Simulation summary

At the GGA-PBEsol level, GaN (wurtzite), Zn content 12.5% and Ge content 12.5% of cation sites (zero stress, single Ga₃₆Zn₆Ge₆N₄₈ SQS, monodomain state) (remark: not checked against measurements) shows an elastic stiffness C11 of 328 GPa, an elastic stiffness C12 of 125 GPa, an elastic stiffness C13 of 92 GPa, an elastic stiffness C33 of 362 GPa and an elastic stiffness C44 of 86 GPa.
At the r2SCAN molecular dynamics level, the recoil ejection of SiHCl2 from the surface of (2×1)-reconstructed Si₀.₅Ge₀.₅(100) surface with one H bonded to each dimer atom and 4.9 HCl per nm² added afterward (single 2.918 eV recoil event, entire SiHCl₂ fragment knocked perpendicularly away from the surface, initially held by 1 Si–Ge bond with its Si atom 2.42 Å lower than the highest atom, lateral cell area 1.22 nm², 0 K) (remark: may be off, as the trajectory didn't conserve energy well) shows a spin magnetic moment within the atom-centered spheres of the SiHCl₂ at 22.79 fs into the trajectory of 0.00 Bohr magnetons, a spin magnetic moment within the atom-centered spheres of the SiHCl₂ at 49.19 fs into the trajectory of 0.00 Bohr magnetons, a spin magnetic moment within the atom-centered spheres of the SiHCl₂ at 82.19 fs into the trajectory of 0.00 Bohr magnetons, a spin magnetic moment within the atom-centered spheres of the SiHCl₂ at 132.79 fs into the trajectory of 0.35 Bohr magnetons, a spin magnetic moment within the atom-centered spheres of the SiHCl₂ at 220.79 fs into the trajectory of 0.45 Bohr magnetons and a spin magnetic moment within the atom-centered spheres of the SiHCl₂ at 352.79 fs into the trajectory of 0.46 Bohr magnetons.
At the binary-encounter-Bethe (BEB) theory on Hartree-Fock orbitals with an ωB97M-V threshold level, gaseous GaH(OMe)2 (name: hydridodimethoxogallium) (remark: this method missed its lab check) shows a σ_max (total electron-impact ionization) of 11.6 Å².
According to HSE06 (partly with r2SCAN force constants) + T-matrix, a substitutional oxygen impurity (OSi) in silicon (uncharged defect, oxygen relaxed away from the ideal site, effectively an interstitial with an adjacent vacancy) (remark: not checked against measurements; from a small supercell, whose images affect the defect strongly) has a frequency of the lowest phonon-scattering resonance, sharp or broad, determined from scattering phase shifts of 2.1 THz.
According to r2SCAN meta-GGA, V_N near the SiO₂/GaN(1-100) interface (4.4 Å into the GaN from interface 1, site bonded to 4 Ga) (remark: one site in one model; the same calculation in HSE06 missed its lab check) has a (+1/0) charge transition level above the VBM of GaN of 2.28 eV.
At the PBEsol on r2SCAN geometries level, solute V atoms in iridium monosilicide (Pnma) (chemical potentials bounded by the elemental phases or spontaneous vacancy formation, competing compounds not considered) (remark: not checked against measurements) shows an equilibrium activation energy for diffusion by the interstitial mechanism, relative to its most stable site (Ir-rich limit) of 3.31 eV and an equilibrium activation energy for diffusion by the interstitial mechanism, relative to its most stable site (Si-rich limit) of 4.18 eV.
At the r2SCAN meta-GGA level, a Zn atom (bonded to 4 O; to 5 O without the defect; 2.70 Å from the defect) at an O vacancy (charge +2; the missing O was bonded to 1 Ga and 3 Zn; nearest metals Ga at 2.2 Å, Zn at 2.7 Å, Zn at 2.8 Å, Zn at 2.8 Å and Zn at 3.1 Å) in amorphous Ga-Zn oxide (Ga:Zn = 1:1) (remark: not checked against measurements; a learned potential made the glass; includes a lasting rearrangement of the glass; without the cell's charged background, about 0.2 eV higher per unit of positive charge; with the core hole its sign may differ) shows a Zn 1s binding energy shift in the initial-state approximation, relative to the Zn mean in the pristine film of 0.02 eV and an initial-state Zn 1s core-level binding energy shift relative to the same atom in the defect-free structure of -0.01 eV.
At the HISS level, N on C's site next to interstitial N in 4H-SiC (P63mc) (on the hexagonal site of C, net spin 1 μB at charge +1 and 0 μB at charge 0, in a metastable form at charge +1) (remark: such values missed their lab check) shows an emission bandwidth at 0 K for electron capture by a center of charge +1 of 0.52 eV.